DFT results

Zn₂HgSeTe₂ (Cm), silver replacing mercury, 1 in every 4, with +4.5% equibiaxial strain parallel to (101̄0) in the ordered crystal's frame | DFT (PBEsol) | substitution energy 0.67 eV
B20 CoSi, germanium replacing silicon, 1 of 16 replaced | DFT (PBE) (remark: doubtful: it includes the strain energy of another functional's geometry) | substitution energy 1.12 eV
Zn₄S₃Se (P3m1), chlorine replacing sulfur (site 1 of 3), 1 of 12 replaced | WC | substitution energy 1.93 eV
SnMg₂GeO₆ (R3), silicon replacing germanium, 1 of 4 replaced | DFT (PBEsol) | substitution energy -2.72 eV
HfSeS (P3̄m1), iodine replacing selenium (site 1 of 2), 1 of 16 replaced | vdW-DF-cx (remark: doubtful: it includes the strain energy of another functional's geometry) | substitution energy 0.27 eV
GeSi2N4 (R3m), Al substituting for Ge (4-fold site), 1 in 4 | LAK (remark: doubtful: it includes the strain energy of another functional's geometry) | substitution energy -0.67 eV
Ti₂CN (I4₁/amd), arsenic replacing nitrogen, 1 of 8 replaced | DFT (PBE) | substitution energy 5.02 eV
B20 CoGe (P2₁3), arsenic replacing germanium, 1 of 16 replaced | DFT (PBE) (remark: doubtful: it includes the strain energy of another functional's geometry) | substitution energy 0.37 eV